Calculated properties

When an O atom (bonded to 2 In and 2 Zn; 3.07 Å from the defect) at an O vacancy (charge 0; the missing O was bonded to 1 Ga and 3 Zn; nearest metals Ga at 1.6 Å, Zn at 1.7 Å, Zn at 1.9 Å, Zn at 2.4 Å and Zn at 3.4 Å) in amorphous phase of In-Ga-Zn-O with 2:1:3 cation stoichiometry is calculated with LAK on r²SCAN geometries (remark: such values missed their lab check; a learned potential made the glass), the ¹⁷O QCC (C_Q) is 2.31 MHz.

When bond scission in RuF5* yielding RuF4* + F* on Al-terminated RuAl(100) after adsorption of an additional 14.9 Al atoms nm⁻² (slab cell with a surface area of 1.07 nm²) is calculated with harmonic transition-state theory on RPBE//rev-vdW-DF2 (remark: the surface itself rearranges; the layer is metastable; may be too fast, as any rise to the separated fragments isn't counted; further bonds break past the saddle), the log10 of the reactive sticking probability at 300 °C is 0.0.

We ran r2SCAN meta-GGA on (Be, Ge) co-doped layered hexagonal AlN with 12.5% Be and 12.5% Ge on the cation sites, layers held flat (0 GPa, Al36Be6Ge6N48 quasirandom supercell, single configuration) (remark: not checked against measurements) and found that its unit-cell dimension a is 3.238 Å and its c is 4.255 Å.

We ran binary-encounter-Bethe (BEB) theory on G0W0 levels//ωB97X-D3(BJ) on gaseous Ru(NH2)2 (name: diamidoruthenium) (remark: not checked against measurements; a ground state's spin is unsure) and found that its total electron ionization (EI) cross-section maximum is 13.6 Å² and its electron ionization (EI) cross-section peak energy is 71 eV.

When the reaction Mn* + 2 Cl* + 2 C2H6(g) → Mn vacancy + Mn(C2H5)2(g) + 2 HCl(g) at a top Mn atom (originally bonded to 5 Cl) on (10-14) surface of MnCl2 (1.58 nm² slab cell) is calculated with r²SCAN+rVV10 (remark: this method missed its lab check on which materials etch), the net reaction energy per atom removed is 7.52 eV.

We ran harmonic transition-state theory on optB88-vdW//rev-vdW-DF2 on the reaction CH3OH* → CH3O* + H* on Rh(111) precovered with 1.9 (EtCp) per nm² (1.57 nm² cell) (remark: the same calculation in rev-vdW-DF2 missed its lab check on clean surfaces' barriers; any barrier to entering the layer is left out) and found that its log10(reaction probability per collision from the gas) at 300 °C, site blocking by the layer ignored is -3.3.

We ran LAK on r²SCAN geometries on an O atom (bonded to 1 In and 3 Zn; 2.49 Å from the defect) at interstitial H (charge +1; as a hydroxyl; nearest metals Zn at 2.4 Å, In at 2.5 Å, Zn at 2.5 Å, Ga at 2.6 Å and Zn at 2.7 Å) in amorphous phase of In-Ga-Zn-O with 3:2:1 cation stoichiometry (remark: such values missed their lab check; a learned potential made the glass; the sign means little, as η is near 1) and found that its ¹⁷O QCC (C_Q) is -2.21 MHz.

We ran transition-state theory with Eckart tunneling on PBE0-D3(BJ)//ωB97X-D3(BJ) on the gas-phase protolysis TiCp(OH)Cl2 + H2O → TiCp(OH)2Cl + HCl (remark: the same calculation in ωB97M-V missed its lab check on rates) and found that its log10 of the high-pressure-limit rate constant (cm³ molecule⁻¹ s⁻¹) at 100 °C is -18.7, its log10 of the high-pressure-limit rate constant (cm³ molecule⁻¹ s⁻¹) at 200 °C is -17.8, its log10 of the high-pressure-limit rate constant (cm³ molecule⁻¹ s⁻¹) at 300 °C is -17.2 and its log10 of the high-pressure-limit rate constant (cm³ molecule⁻¹ s⁻¹) at 400 °C is -16.7.

When Cl migration along the Ti-terminated Rh(111)/TiN(111) coincidence interface (16:13 surface unit cells, twist angle 13.9°, in-plane strain in TiN of -0.4% and -0.4%) is calculated with RPBE (remark: the same calculation in r2SCAN missed its lab check; an idealized interface), the E(substitutional Cl) − E(most stable Cl state there) is 0.16 eV, the relative energy of the substitutional Cl–vacancy pair on Rh sites, referenced to the most stable Cl state there is 0.00 eV and the relative energy of the Cl interstitial or interstitialcy, referenced to the most stable Cl state there is 1.64 eV.

When the reaction cyclo[CH(SiI3)CHCHCHCH]* → cyclo[CH(SiI2)CHCHCHCH]* + I* on Si-terminated Mo5Si3(110) is calculated with RPBE//rev-vdW-DF2 (remark: an earlier saddle may be higher), the intrinsic activation energy of the surface step, from the adsorbed reactant is 0.54 eV and the transition-state energy referenced to the vapour-phase reactant is 0.31 eV.

When an adsorbed hydrogen atom on a molybdenum (321) surface already carrying 2.4 cyclopentadienyl ligands per square nanometer (slab cell with a surface area of 1.67 nm²) is calculated with rev-vdW-DF2 (remark: the layer has a lower arrangement that the search missed), the Bader net charge Q_ads is -0.46 e, the work function shift upon adsorption is 0.00 eV and the wavenumber of the stiffest harmonic adsorbate mode is 1164 cm⁻¹.

We ran G0W0@ωB97X-D3(BJ)//ωB97X-D3(BJ) on gaseous As(NH2)2 (name: diamidoarsenic) (remark: not checked against measurements) and found that its vertical ionization energy from occupied level 7 (counted from the HOMO, degenerate levels as one) is 13.7 eV, its vertical ionization energy from occupied level 8 (counted from the HOMO, degenerate levels as one) is 16.5 eV, its vertical ionization energy from occupied level 9 (counted from the HOMO, degenerate levels as one) is 16.9 eV, its vertical ionization energy from occupied level 10 (counted from the HOMO, degenerate levels as one) is 18.6 eV, its vertical ionization energy from occupied level 11 (counted from the HOMO, degenerate levels as one) is 19.2 eV and its vertical ionization energy from occupied level 12 (counted from the HOMO, degenerate levels as one) is 26.4 eV.

We ran DD-RSH-CAM on a Fe-for-Ti substitution (Fe_Ti) in rhombohedral Pb2ZrTiO6 in R3m (remark: less sure for a partly filled d or f shell; the carriers may be the host's own; a charge may not be stable; this method missed its lab check) and found that its (1-/4-) transition level above the valence band is 2.81 eV and its (1-/4-) transition level below the conduction band is 1.61 eV.

When a ferroelectric Pca2_1 Hf0.5Zr0.5O2(001) film sandwiched between N-terminated TiN(111) electrodes under short-circuit conditions (8 cation planes thick, ordered alloy, rock-salt TiN strained to fit the film, abrupt single-domain model, polarization counted from cubic fluorite, with 1/2 H added for each outermost cation at its top interface, polarized toward the top interface, at the interface that the polarization points away from) is calculated with r²SCAN+rVV10 (remark: not checked against measurements; an electrode reconstructed), the areal density of Zr(film)–Ti(electrode) contacts is 5.0 per nm², the d_min(Zr_film–Ti_electrode) is 3.29 Å and the average Zr(film)–Ti(electrode) bond length is 3.63 Å.

We ran transition-state theory on HSE06-D3(BJ)//r²SCAN+rVV10 on the reaction Zn-O-H* + GaMe3 → Zn-O-GaMe2* + CH4 (next cycle's ligand exchange; following O-H* + ZnMe2 → O-ZnMe* + CH4 and then O-ZnMe* + H2O → O-Zn(OH)* + CH4; the grafted Zn is bonded to one O and one OH of the surface) on α-cristobalite SiO2(101) with 4.9 single silanols per nm² (1.63 nm² cell) (remark: r2SCAN+rVV10 missed its lab check on barriers; a higher saddle may lie on the way; a lower path may exist) and found that its decadic logarithm of the unimolecular rate constant (s⁻¹) for reaction of the adsorbed complex at 400 °C is 4.3.

We ran r²SCAN on r²SCAN+rVV10 geometries on a Hf atom (in C6H17HfN2O; bonded to O and 2 N, and to 3 O of the surface) of the adsorbed product of the step O-Hf(NEtMe)3* + H2O → O-Hf(NEtMe)2(OH)* + HNEtMe (earlier: Hf(NEtMe)4 binds at O-H and loses NEtMe as HNEtMe) on amorphous HfO2 surface at a coverage of 6.7 OH per nm² (surface coverage 0.84 nm⁻²) (remark: one small patch, and a learned potential made the glass; the product may have lower forms) and found that its ground-state Bader charge of Hf is 2.51 e, its q_Bader(Hf) with the core hole (hole charge included) is 2.59 e and its change in adsorbate Bader electron population from the ground state to the core-hole state (overestimates electron transfer) is 0.29.

We ran harmonic transition-state theory on r²SCAN+rVV10//rev-vdW-DF2 on the reaction N2H4* → 2 NH2* on Ir(211) precovered with 1.6 (MeCp) per nm² (1.82 nm² cell) (remark: the same calculation in rev-vdW-DF2 missed its lab check on clean surfaces' barriers) and found that its log10 k_fwd (s⁻¹) at 200 °C is 11.2, its log10 k_fwd (s⁻¹) at 300 °C is 11.6, its log10 k_fwd (s⁻¹) at 400 °C is 11.9 and its log10 of the site-normalized backward rate constant in s⁻¹ at unit coverages, 300 °C is -12.1.

When the reaction Ti(N(CH3)2)3(NH3)(Cp)* → Ti(N(CH3)2)3(Cp)* + NH3* on N/Ti-terminated TiN(100) is calculated with optB88-vdW//rev-vdW-DF2 (remark: this method puts whole depositions too far uphill), the reaction energy E_rxn, non-interacting separate adsorbates is -0.17 eV.

We ran transition-state theory on PBEsol with r²SCAN+rVV10's prefactor on one adsorbed V atom on an Ru(0001) substrate (remark: the same calculation in r2SCAN+rVV10 missed its lab check on barriers) and found that its site-to-site jump frequency per path along the easiest direction at 25 °C is 53000 s⁻¹, its site-to-site jump frequency per path along the easiest direction at 100 °C is 2.1e+06 s⁻¹, its site-to-site jump frequency per path along the easiest direction at 250 °C is 1.5e+08 s⁻¹ and its site-to-site jump frequency per path along the easiest direction at 400 °C is 1.5e+09 s⁻¹.

We ran r²SCAN on r²SCAN+rVV10 geometries on a surface Au atom (bonded to 9 Au, and to Ti of the adsorbate; level with the adsorbate-free surface's top heavy atom; one of 3 alike) beside the adsorbed product of the step TiCl4 → TiCl3* + Cl* on Au(111) (clean surface) (surface coverage 0.86 nm⁻²) (remark: the real surface's full reconstruction is left out; the product may have lower forms) and found that its ground-state Bader charge of Au is -0.14 e, its q_Bader(Au) with the core hole (hole charge included) is 0.17 e and its CLS_max − CLS_min for Au 4f7/2 over like atoms (initial state) is 0.17 eV.

We ran r²SCAN on HSE06 geometries on interstitial H adjacent to a Cl-for-O substitution (H_i–Cl_O) in monoclinic ZrO2 in P21/c (charge -1, spin 1/2, on the O site with 3 Zr at a mean 2.09 Å, about C1 symmetry, nucleus: Zr with 6 O at 2.04 to 2.38 Å, 1 H at 2.11 Å and 1 Cl at 2.73 Å, 3.56 Å from the atom with the most spin) (remark: hardly checked against measurements for such a metal; much of the isotropic part may be the PAW potential's error; the isotropic part is numerically unsure by about 3 MHz; the orbital term is left out, and may be large; the isotropic part lacks core polarization; in a test radical the isotropic part was over 25% off the all-electron value) and found that its ⁹¹Zr isotropic hyperfine coupling constant is 5.68 MHz.

When β-Si3N4(0001) terminated with 6.0 OH and 6.0 NH per nm², at an adsorbed HF coverage of 5.3 per nm² (1.50 nm² slab cell) is calculated with r²SCAN+rVV10 (remark: a rebuilt layer, which a real surface needn't reach; from a provisional projection; the starting surface has a lower form), the baseline mean ICOHP per surviving N–Si back bond, prior to modification, surface N that goes on to bond 1 added H is -8.24 eV and the mean ICOHP of remaining nitrogen–silicon back bonds after the modification at surface N attached to 1 added H is -8.63 eV.

When SiI3OCH3 adsorbed on Si-terminated ZrSi2(021) (axes c < a < b) is calculated with optB88-vdW//rev-vdW-DF2 (remark: the same calculation in rev-vdW-DF2 missed its lab check on binding energies), the adsorption free energy in the harmonic approximation at 200 °C and 10 Pa is 0.44 eV, the adsorption free energy in the harmonic approximation at 300 °C and 10 Pa is 0.72 eV and the adsorption free energy in the harmonic approximation at 400 °C and 10 Pa is 1.00 eV.

When interstitial N (N_i) in MgO (net charge -1 e) is calculated with PBEsol (partly with r²SCAN force constants) + T-matrix (remark: not checked against measurements; the defect's scattering is probably a little low; a charged defect's resonance can depend on the cell's size; rough, as an atom is too loosely held to be harmonic), the f_res,min from the phonon scattering phase shifts, sharp or broad resonance is 1.7 THz.